## HfPt₉Zn₂ [P4/mmm, #123], Pd incorporated on the Pt sublattice (site 3 of 4), 1 in every 18 substituted
HSE06 hybrid DFT results
density of states within about 0.4 eV of the Fermi level: 0.538 states/eV per atom

## M-type lutetium orthotantalate, Te incorporated on the Lu sublattice, 1 in every 4 substituted
r2SCAN meta-GGA results
substitution energy: 10.58 eV

## CmPd₃(111) surface [Pm3̄m, #221], 9.4 Å slab
DFT (PBEsol) results
remark: not the ground state
surface energy: 1.47 J/m2

## Ca₂AuGa(010) surface [Amm2, #38], 8.2 Å slab
HSE06 hybrid DFT results
density of states within about 0.2 eV of the Fermi level: 0.672 states/eV per atom